Compound, Space group, Method, IPA birefringence Δn(0) in the static limit, Long-wavelength refractive index (IPA)
Ge2O3Se, C2, "r2SCAN with independent particles and HSE06's gap, at long wavelengths", 0.293, 1.91